MnK<sub>2</sub>GeTe<sub>4</sub> (I-42m); r2SCAN+rVV10 shifted to the HSE06 gap; real part of the refractive index at 589 nm with the electric field perpendicular to c: 3.06; index of refraction for c-polarized light (589 nm): 3.65
RbAg2FeF8 (P-1); r2SCAN+U shifted to the HSE06 gap; real part of the refractive index at 589 nm with the electric field 51° off the a axis: 1.56; real part of the refractive index at 589 nm with the electric field 42° off the a axis: 1.77; refractive index at 589 nm at 43° to the c axis: 1.85
ThCs<sub>2</sub>Br<sub>4</sub>Cl<sub>2</sub> (C2/m); r2SCAN+rVV10 shifted to the HSE06 gap; RI (589 nm, ⊥ bc plane): 1.80; n (E ∥ b, λ = 589 nm): 1.83; index of refraction for c-polarized light (589 nm): 1.83
Ni<sub>2</sub>MnTi<sub>3</sub>P<sub>6</sub>O<sub>24</sub> (R3); r2SCAN+U shifted to the HSE06 gap; real part of the refractive index at 589 nm with the electric field perpendicular to c: 1.93; index of refraction for c-polarized light (589 nm): 1.94